Crystal & Case & Theory & Remark & Result \\
\hline
titanium cluster (n = 3) on a bare TaC(100) substrate & lowest-energy geometry found, no chemical reaction with the support & RPBE & the same calculation in r2SCAN+rVV10 missed its lab check & −E$_{form}$ per atom of the adsorbed cluster, relative to isolated adatoms (positive = stable) 0.63 eV; dissociation energy for loss of one atom as an isolated adatom 0.89 eV; energy per atom relative to the bulk metal 0.83 eV; binding energy per atom relative to free atoms (positive = bound) 3.98 eV \\
a 3-atom Pd cluster on Si(111), with one H on each top Si atom & lowest form found, including any reaction with the surface & rev-vdW-DF2 & the same calculation in r2SCAN+rVV10 missed its lab check; it reacts with the surface, and a lower structure may well be missing & −E$_{form}$ per atom of the adsorbed cluster, relative to isolated adatoms (positive = stable) 0.24 eV; energy per atom relative to the bulk metal 0.75 eV; binding energy per atom relative to free atoms (positive = bound) 3.27 eV \\
a 4-atom Rh cluster on bare β-Si3N4(0001) & lowest form found, unreacted with the surface & HSE06+D3(BJ)//r2SCAN+rVV10 & the same calculation in r2SCAN+rVV10 missed its lab check; the surface is metastable, as it has a lower form & −E$_{form}$ per atom of the adsorbed cluster, relative to isolated adatoms (positive = stable) 0.11 eV; binding energy per atom relative to free atoms (positive = bound) 4.72 eV; energy to split into supported clusters of 2 and 2 atoms 0.13 eV \\
ruthenium cluster (n = 4) on a bare GaN(10-10) substrate & lowest-energy geometry found, no chemical reaction with the support & HSE06+D3(BJ)//r2SCAN+rVV10 & the same calculation in r2SCAN+rVV10 missed its lab check; a larger cell may hold a lower, longer shape; the program warned about an electronic state & −E$_{form}$ per atom of the adsorbed cluster, relative to isolated adatoms (positive = stable) 1.02 eV; binding energy per atom relative to free atoms (positive = bound) 3.78 eV; energy to split into supported clusters of 2 and 2 atoms 0.46 eV \\
adsorbed gold cluster of 6 atoms on graphene & lowest-energy geometry found, no chemical reaction with the support & r2SCAN+rVV10 & this method missed its lab check & −E$_{form}$ per atom of the adsorbed cluster, relative to isolated adatoms (positive = stable) 1.85 eV; energy per atom relative to the bulk metal 1.47 eV; binding energy per atom relative to free atoms (positive = bound) 2.35 eV; energy to split into supported clusters of 4 and 2 atoms 2.50 eV; energy to split into supported clusters of 3 and 3 atoms 3.73 eV \\
In3 cluster on W(110) & lowest-energy geometry found, no chemical reaction with the support & r2SCAN+rVV10 & this method missed its lab check & −E$_{form}$ per atom of the adsorbed cluster, relative to isolated adatoms (positive = stable) 0.16 eV; dissociation energy for loss of one atom as an isolated adatom 0.28 eV; binding energy per atom relative to free atoms (positive = bound) 3.51 eV \\
cobalt cluster (n = 6) on a bare TiN(100) substrate & lowest-energy geometry found, no chemical reaction with the support & RPBE & the same calculation in r2SCAN+rVV10 missed its lab check & −E$_{form}$ per atom of the adsorbed cluster, relative to isolated adatoms (positive = stable) 1.24 eV; dissociation energy for loss of one atom as an isolated adatom 1.40 eV; energy per atom relative to the bulk metal 1.26 eV; binding energy per atom relative to free atoms (positive = bound) 3.09 eV; energy to split into supported clusters of 4 and 2 atoms 2.22 eV; energy to split into supported clusters of 3 and 3 atoms 2.76 eV \\
a 4-atom Co cluster on bare RuO2(110) & lowest form found, unreacted with the surface & GGA-PBEsol & the same calculation in r2SCAN+rVV10 missed its lab check; the slab's magnetism may be an artefact & −E$_{form}$ per atom of the adsorbed cluster, relative to isolated adatoms (positive = stable) 0.65 eV; energy per atom relative to the bulk metal 1.13 eV; binding energy per atom relative to free atoms (positive = bound) 4.69 eV \\
manganese cluster (n = 6) on a bare AlN(10-10) substrate & lowest-energy geometry found, no chemical reaction with the support & r2SCAN+rVV10 & this method missed its lab check; a larger cell may hold a lower, longer shape & −E$_{form}$ per atom of the adsorbed cluster, relative to isolated adatoms (positive = stable) 0.44 eV; dissociation energy for loss of one atom as an isolated adatom 0.09 eV; binding energy per atom relative to free atoms (positive = bound) 2.70 eV; energy to split into supported clusters of 4 and 2 atoms 0.73 eV; energy to split into supported clusters of 3 and 3 atoms 1.52 eV \\
Ir_4/α-cristobalite SiO$_{2}$(101), Cl coverage 4.9 per nm² & lowest-energy geometry found, no chemical reaction with the support & GGA-PBEsol & the same calculation in r2SCAN+rVV10 missed its lab check; a much lower form may have been missed; rests on an intact structure that is metastable against reacting with the surface; a cluster reacted with the surface in this method; the flat form may be barely stable, or a saddle; the heaped form may be barely stable, or a saddle & −E$_{form}$ per atom of the adsorbed cluster, relative to isolated adatoms (positive = stable) 2.17 eV; energy per atom relative to the bulk metal 3.91 eV; binding energy per atom relative to free atoms (positive = bound) 4.47 eV \\
a 5-atom Ni cluster on Al(111) & lowest form found, unreacted with the surface & r2SCAN+rVV10 & this method missed its lab check; rests on an intact structure that is metastable against reacting with the surface & −E$_{form}$ per atom of the adsorbed cluster, relative to isolated adatoms (positive = stable) 0.51 eV; energy per atom relative to the bulk metal 0.47 eV; binding energy per atom relative to free atoms (positive = bound) 4.37 eV; energy to split into supported clusters of 3 and 2 atoms 0.89 eV \\
a 3-atom Cu cluster on bare θ-TaN(0001), ending in Ta & lowest form found, unreacted with the surface & GGA-PBEsol & the same calculation in r2SCAN+rVV10 missed its lab check & −E$_{form}$ per atom of the adsorbed cluster, relative to isolated adatoms (positive = stable) 0.16 eV; dissociation energy for loss of one atom as an isolated adatom 0.34 eV; energy per atom relative to the bulk metal -0.17 eV; binding energy per atom relative to free atoms (positive = bound) 4.25 eV \\
a 4-atom Cu cluster on bare RuAl(110) & lowest form found, unreacted with the surface & RPBE & the same calculation in r2SCAN+rVV10 missed its lab check & −E$_{form}$ per atom of the adsorbed cluster, relative to isolated adatoms (positive = stable) 0.20 eV; dissociation energy for loss of one atom as an isolated adatom 0.37 eV; energy per atom relative to the bulk metal 0.16 eV; binding energy per atom relative to free atoms (positive = bound) 2.88 eV; energy to split into supported clusters of 2 and 2 atoms 0.33 eV \\
a 6-atom Rh cluster on monolayer MoS2 & lowest form found, unreacted with the surface & rev-vdW-DF2 & the same calculation in r2SCAN+rVV10 missed its lab check & −E$_{form}$ per atom of the adsorbed cluster, relative to isolated adatoms (positive = stable) 0.88 eV; dissociation energy for loss of one atom as an isolated adatom 1.58 eV; energy per atom relative to the bulk metal 1.96 eV; binding energy per atom relative to free atoms (positive = bound) 4.15 eV; energy to split into supported clusters of 4 and 2 atoms 1.80 eV \\
Au2 cluster on Ti(0001) & lowest-energy geometry found, no chemical reaction with the support & r2SCAN+rVV10 & this method missed its lab check; the slab's magnetism may be an artefact & −E$_{form}$ per atom of the adsorbed cluster, relative to isolated adatoms (positive = stable) 0.06 eV; dissociation energy for loss of one atom as an isolated adatom 0.12 eV; energy per atom relative to the bulk metal -0.67 eV; binding energy per atom relative to free atoms (positive = bound) 4.49 eV \\
Ru6 cluster on Pt(111) & lowest-energy geometry found, no chemical reaction with the support & GGA-PBEsol & the same calculation in r2SCAN+rVV10 missed its lab check & −E$_{form}$ per atom of the adsorbed cluster, relative to isolated adatoms (positive = stable) 1.05 eV; dissociation energy for loss of one atom as an isolated adatom 1.49 eV; energy per atom relative to the bulk metal 1.45 eV; binding energy per atom relative to free atoms (positive = bound) 6.32 eV; energy to split into supported clusters of 4 and 2 atoms 1.74 eV; energy to split into supported clusters of 3 and 3 atoms 2.18 eV \\
a 5-atom Rh cluster on Cu(111) & lowest form found, unreacted with the surface & r2SCAN+rVV10 & this method missed its lab check; the program warned about an electronic state & −E$_{form}$ per atom of the adsorbed cluster, relative to isolated adatoms (positive = stable) 1.03 eV; dissociation energy for loss of one atom as an isolated adatom 1.15 eV; energy per atom relative to the bulk metal 1.29 eV; binding energy per atom relative to free atoms (positive = bound) 4.50 eV; energy to split into supported clusters of 3 and 2 atoms 1.63 eV \\
a 3-atom Rh cluster on monolayer h-BN & lowest form found, unreacted with the surface & rev-vdW-DF2 & the same calculation in r2SCAN+rVV10 missed its lab check & −E$_{form}$ per atom of the adsorbed cluster, relative to isolated adatoms (positive = stable) 1.39 eV; dissociation energy for loss of one atom as an isolated adatom 2.33 eV; energy per atom relative to the bulk metal 3.36 eV; binding energy per atom relative to free atoms (positive = bound) 2.75 eV \\
a 2-atom W cluster on Ru(0001), with a full layer of H in fcc hollows & lowest form found, including any reaction with the surface & RPBE & the same calculation in r2SCAN+rVV10 missed its lab check; it reacts with the surface, and a lower structure may well be missing & −E$_{form}$ per atom of the adsorbed cluster, relative to isolated adatoms (positive = stable) 0.89 eV; energy per atom relative to the bulk metal 1.97 eV; binding energy per atom relative to free atoms (positive = bound) 5.68 eV \\
Co2 cluster on Rh(111) & lowest-energy geometry found, no chemical reaction with the support & GGA-PBEsol & the same calculation in r2SCAN+rVV10 missed its lab check & −E$_{form}$ per atom of the adsorbed cluster, relative to isolated adatoms (positive = stable) 0.21 eV; dissociation energy for loss of one atom as an isolated adatom 0.42 eV; energy per atom relative to the bulk metal 1.21 eV; binding energy per atom relative to free atoms (positive = bound) 4.61 eV \\
Ag5 cluster on Ir(111) & lowest-energy geometry found, no chemical reaction with the support & r2SCAN+rVV10 & this method missed its lab check & −E$_{form}$ per atom of the adsorbed cluster, relative to isolated adatoms (positive = stable) 0.16 eV; dissociation energy for loss of one atom as an isolated adatom 0.26 eV; energy per atom relative to the bulk metal 0.05 eV; binding energy per atom relative to free atoms (positive = bound) 3.12 eV; energy to split into supported clusters of 3 and 2 atoms 0.36 eV \\
a 5-atom Mn cluster on monolayer WSe2 & lowest form found, unreacted with the surface & GGA-PBEsol & the same calculation in r2SCAN+rVV10 missed its lab check & −E$_{form}$ per atom of the adsorbed cluster, relative to isolated adatoms (positive = stable) 1.33 eV; dissociation energy for loss of one atom as an isolated adatom 2.09 eV; binding energy per atom relative to free atoms (positive = bound) 2.12 eV; energy to split into supported clusters of 3 and 2 atoms 2.87 eV \\
W_6 cluster on the clean α-Al$_{2}$O$_{3}$(0001) surface & lowest-energy geometry found, no chemical reaction with the support & HSE06+D3(BJ)//r2SCAN+rVV10 & the same calculation in r2SCAN+rVV10 missed its lab check & −E$_{form}$ per atom of the adsorbed cluster, relative to isolated adatoms (positive = stable) 3.05 eV; binding energy per atom relative to free atoms (positive = bound) 5.25 eV; energy to split into supported clusters of 4 and 2 atoms 4.92 eV \\
Pt_3 cluster on monolayer WS$_{2}$ & lowest-energy geometry found, no chemical reaction with the support & rev-vdW-DF2 & the same calculation in r2SCAN+rVV10 missed its lab check & −E$_{form}$ per atom of the adsorbed cluster, relative to isolated adatoms (positive = stable) 0.76 eV; dissociation energy for loss of one atom as an isolated adatom 1.77 eV; energy per atom relative to the bulk metal 2.35 eV \\
a 5-atom Al cluster on bare MgO(100) & lowest form found, unreacted with the surface & rev-vdW-DF2 & the same calculation in r2SCAN+rVV10 missed its lab check & −E$_{form}$ per atom of the adsorbed cluster, relative to isolated adatoms (positive = stable) 1.09 eV; dissociation energy for loss of one atom as an isolated adatom 0.97 eV; energy per atom relative to the bulk metal 1.01 eV; binding energy per atom relative to free atoms (positive = bound) 2.33 eV; energy to split into supported clusters of 3 and 2 atoms 1.87 eV \\
In3 cluster on Co(0001) & lowest-energy geometry found, no chemical reaction with the support & RPBE & the same calculation in r2SCAN+rVV10 missed its lab check & −E$_{form}$ per atom of the adsorbed cluster, relative to isolated adatoms (positive = stable) 0.04 eV; dissociation energy for loss of one atom as an isolated adatom 0.08 eV; binding energy per atom relative to free atoms (positive = bound) 2.45 eV \\
W2 adsorbed on single-layer 1T-SnS$_{2}$ & most stable isomer identified, with any surface reaction & r2SCAN+rVV10 & this method missed its lab check; it reacts with the surface, and a lower structure may well be missing & −E$_{form}$ per atom of the adsorbed cluster, relative to isolated adatoms (positive = stable) 0.56 eV; energy per atom relative to the bulk metal 1.38 eV; binding energy per atom relative to free atoms (positive = bound) 6.98 eV \\
a 2-atom Cu cluster on bare monoclinic ZrO2(-111) & lowest form found, unreacted with the surface & HSE06+D3(BJ)//r2SCAN+rVV10 & the same calculation in r2SCAN+rVV10 missed its lab check & −E$_{form}$ per atom of the adsorbed cluster, relative to isolated adatoms (positive = stable) 0.81 eV; dissociation energy for loss of one atom as an isolated adatom 1.61 eV; binding energy per atom relative to free atoms (positive = bound) 2.08 eV \\
cluster of 2 ruthenium atoms on the otherwise adsorbate-free (110) face of rutile TiO$_{2}$ & lowest-energy geometry found, no chemical reaction with the support & r2SCAN+rVV10 & this method missed its lab check; depends on the slab's thickness & −E$_{form}$ per atom of the adsorbed cluster, relative to isolated adatoms (positive = stable) 1.05 eV; dissociation energy for loss of one atom as an isolated adatom 2.11 eV; energy per atom relative to the bulk metal 3.11 eV; binding energy per atom relative to free atoms (positive = bound) 3.56 eV \\
a 6-atom Pt cluster on bare wurtzite ZnO(10-10) & lowest form found, unreacted with the surface & rev-vdW-DF2 & the same calculation in r2SCAN+rVV10 missed its lab check; rests on an intact structure that is metastable against reacting with the surface & −E$_{form}$ per atom of the adsorbed cluster, relative to isolated adatoms (positive = stable) 1.45 eV; dissociation energy for loss of one atom as an isolated adatom 2.00 eV; energy per atom relative to the bulk metal 1.44 eV; energy to split into supported clusters of 4 and 2 atoms 2.96 eV; energy to split into supported clusters of 3 and 3 atoms 2.48 eV \\
cluster of 6 Bi atoms on adsorbate-free tetragonal W$_{2}$N(001) isostructural with β-Mo$_{2}$N & lowest-energy geometry found, no chemical reaction with the support & GGA-PBEsol & the same calculation in r2SCAN+rVV10 missed its lab check; a larger cell may hold a lower, longer shape; the surface is metastable, as it has a lower form & −E$_{form}$ per atom of the adsorbed cluster, relative to isolated adatoms (positive = stable) -0.45 eV; dissociation energy for loss of one atom as an isolated adatom -0.25 eV; binding energy per atom relative to free atoms (positive = bound) 4.36 eV; energy to split into supported clusters of 3 and 3 atoms 0.70 eV \\
3-atom Pd nanocluster on adsorbate-free beta-Mo$_{2}$N(001) & lowest-energy geometry found, no chemical reaction with the support & r2SCAN+rVV10 & this method missed its lab check; the slab's magnetism may be an artefact & −E$_{form}$ per atom of the adsorbed cluster, relative to isolated adatoms (positive = stable) -0.17 eV; binding energy per atom relative to free atoms (positive = bound) 4.22 eV \\